Calculated properties

MACE-MPA-0 (machine-learned potential) gives tetragonal Hf3ScTi4As4 in I4mm, #107 a lowest zone-center optical phonon frequency (negative if imaginary) of 78.87 cm^-1.